Calculated properties

r2SCAN run on zinc blende indium(III) phosphide in F-43m, No. 216, complex formed by a P-on-In antisite defect and a P-on-In antisite defect (P_In–P_In), charge +2, Cs symmetry, local vibrational mode: the 2nd highest of 12 found about its light atoms, shared by the defect's P and P (remark: the defect has a further local mode, which wasn't calculated; further local modes may be missing; may depend on the cell's size and k-points) finished: kinetic-energy weight of the mode on the defect P less distant from its closest P = 0.40, mode KE fraction on P at 2.25 Å from the defect P (maximum over 2 such atoms) = 0.17, kinetic-energy weight of the mode on the defect P more distant from its closest P = 0.14, E_kin(atom)/E_kin(mode) for P at 2.25 Å from the defect P (smaller ratio of 2 such atoms) = 0.09, mode KE fraction on P at 2.28 Å from the defect P (maximum over 2 such atoms) = 0.03, E_kin(atom)/E_kin(mode) for P at 2.28 Å from the defect P (smaller ratio of 2 such atoms) = 0.03
r2SCAN run on wurtzite GaN in P63mc, In on Ga's site next to Mg on Ga's site, charge -1, Cs symmetry, local vibrational mode: the 3rd highest of 3, in a phonon gap finished: proportion of the vibrational mode's kinetic energy localised on the magnesium of the defect = 0.38, modal KE fraction (nearby Ga, maximum of 3 values) = 0.11, fraction of the mode's kinetic energy on a nearby Ga atom (2nd largest contribution among 3 such atoms) = 0.10, fractional contribution to the kinetic energy of the mode from one nitrogen atom located 2.02 Å from the defect magnesium = 0.04, fractional contribution to the mode kinetic energy from an In atom in the neighbourhood of the defect = 0.04, fraction of the mode's kinetic energy on a nearby Ga atom (3rd largest contribution among 3 such atoms) = 0.04